compound	case	functional	remark	result
aqueous-phase B–O bond breaking in the B(OH)F-OSi(OH)₃ borosilicate-glass cluster model by anionic OH⁻ with N(CH₃)₄⁺	associative reaction path, 1 M etchant as a preformed complex, 3 added explicit waters	ωB97M-V/C-PCM//B3LYP-D4	this method missed its lab check	Gibbs energy barrier at 25 °C (largest rise from the reactants or any minimum reached first) 62.7 kJ/mol; log10 of the Eyring rate per bond in s⁻¹ (25 °C, 1 mol/L of preassociated etchant) 1.8
aqueous H2O attack on the Si-O bond of the Si(CH₂CH₂CF₃)(CH₃)₂-OSiH₃ cluster (silylated oxide or low-k film model)	3 additional explicit water molecules, pure water, associative mechanism	ωB97M-V/C-PCM//B3LYP-D4	this method missed its lab check	Gibbs energy barrier at 25 °C (largest rise from the reactants or any minimum reached first) 149.0 kJ/mol; log10 of the Eyring rate per bond in s⁻¹ (25 °C, in pure water) -13.3
aqueous cleavage of the Ga-O bond of Ga(OH)2(H2O)-OIn(OH)2(H2O) (a cluster model of an oxide of In, Ga, Zn or Sn, such as IGZO or ITO) by HF2⁻	with 3 extra explicit water molecules and 1 M etchant, route where the new group first attaches to the metal	ωB97M-V/SMD//B3LYP-D4	this method missed its lab check; rough, as its top isn't a saddle; the metal has fewer neighbors than in many solids, so may react far more easily than its film; the metal may hold too few waters; ωB97M-V's barriers on metals are below measured ones; forms with a further bridge, which can be much lower, were left out	Gibbs energy barrier at 25 °C (largest rise from the reactants or any minimum reached first) 37.5 kJ/mol; log10 of the Eyring rate per bond in s⁻¹ (25 °C, 1 mol/L of etchant) 6.2
HF₂⁻ attack on a Sn(OH)₃-OSn(OH)₃ cluster representing SnO₂ with Sn–O bond rupture in aqueous medium	1 M etchant, 2 extra explicit solvent waters, competing path to the lowest found, bond from metal to incoming group forms first	ωB97M-V/C-PCM//B3LYP-D4	this method missed its lab check; the metal has fewer neighbors than in many solids, so may react far more easily than its film; the metal may hold too few waters; ωB97M-V's barriers on metals are below measured ones; forms with a further bridge, which can be much lower, were left out	Gibbs energy barrier at 25 °C (largest rise from the reactants or any minimum reached first) 53.0 kJ/mol
aqueous cleavage of the Si-Si bond of Si(OH)-Si at a corner of a ten-atom silicon cage capped with H, as on a (111) face (a cluster model of silicon), by HF₂⁻ with NH₄⁺	associative reaction path, 1 M etchant as a preformed complex, 3 added explicit waters	ωB97M-V/C-PCM//B3LYP-D4	this method missed its lab check	Gibbs energy barrier at 25 °C (largest rise from the reactants or any minimum reached first) 77.6 kJ/mol; log10 of the Eyring rate per bond in s⁻¹ (25 °C, 1 mol/L of preassociated etchant) -0.8
the aqueous cleavage of the Si-O bond of Si(OSi(OH)3)F2-OSi(OH)3 (a cluster model of SiO2) by acid hydrolysis with H3O⁺	3 further explicit waters, etchant at 1 mol/L, associative path	ωB97M-V/C-PCM//B3LYP-D4	this method missed its lab check; probably too high, as the hydronium must stay beside the bond	Gibbs energy barrier at 25 °C (largest rise from the reactants or any minimum reached first) 84.6 kJ/mol; log10 of the Eyring rate per bond in s⁻¹ (25 °C, 1 mol/L of etchant) -2.0
Si–Si bond oxidation by H₂O₂ in the presence of HCl in water (SiH₂F-SiH₃ cluster model of Si)	3 additional explicit water molecules, 1 M preassociated etchant, single-step oxidation	ωB97M-V/C-PCM//B3LYP-D4	this method missed its lab check	Gibbs energy barrier at 25 °C (largest rise from the reactants or any minimum reached first) 102.1 kJ/mol; log10 of the Eyring rate per bond in s⁻¹ (25 °C, 1 mol/L of preassociated etchant) -5.1
Sc–N bond cleavage in Sc(OH)F(H₂O)-NHSc(OH)₂(H₂O) (a cluster model of ScN) by HF together with H₃O⁺ in aqueous solution	pathway with the new ligand coordinating to the metal first, 3 additional explicit waters, preformed etchant complex at 1 mol/L	ωB97M-V/C-PCM//B3LYP-D4	this method missed its lab check; the metal has fewer neighbors than in many solids, so may react far more easily than its film; the metal may hold too few waters; ωB97M-V's barriers on metals are below measured ones; forms with a further bridge, which can be much lower, were left out	Gibbs energy barrier at 25 °C (largest rise from the reactants or any minimum reached first) 66.0 kJ/mol; log10 of the Eyring rate per bond in s⁻¹ (25 °C, 1 mol/L of preassociated etchant) 1.2
Si-O bond rupture in Si(OH)₂F-OH induced by OH⁻ in aqueous solution	3 extra explicit H2O, [etchant] = 1 M, associative pathway	r²SCAN-D4/SMD//B3LYP-D4	this method missed its lab check	Gibbs energy barrier at 25 °C (largest rise from the reactants or any minimum reached first) 46.5 kJ/mol; log10 of the Eyring rate per bond in s⁻¹ (25 °C, 1 mol/L of etchant) 4.7
silicon–carbon bond rupture by HF together with a second HF in water for the Si(OH)₂F–CH₃ cluster representing a low-k organosilicate	second alternative pathway (not the lowest found), associative, +3 explicit H2O, 1 M etchant preassociated	ωB97M-V/SMD//B3LYP-D4	this method missed its lab check	Gibbs energy barrier at 25 °C (largest rise from the reactants or any minimum reached first) 153.5 kJ/mol
aqueous oxidation of the Si-H bond of Si(SiH₃)(OH)₂-H (a cluster model of silicon) by H₂O₂ with F⁻	3 extra waters included explicitly, relative to the preassociated etchant at 1 M, multistep oxidation path	PBE0-D3(BJ)/SMD//B3LYP-D4	this method missed its lab check	Gibbs energy barrier at 25 °C (largest rise from the reactants or any minimum reached first) 86.0 kJ/mol; log10 of the Eyring rate per bond in s⁻¹ (25 °C, 1 mol/L of preassociated etchant) -2.3
Si-C bond breaking by H₃PO₄ in the water-solvated Si(OSiH₃)₂(OH)-CH₃ cluster model of a low-permittivity organosilicate	3 further explicit waters, etchant at 1 mol/L, a second alternative to the lowest path found, dissociative path	ωB97M-V/C-PCM//B3LYP-D4	this method missed its lab check; rough, as a constrained structure stands in for a saddle	Gibbs energy barrier at 25 °C (largest rise from the reactants or any minimum reached first) 198.3 kJ/mol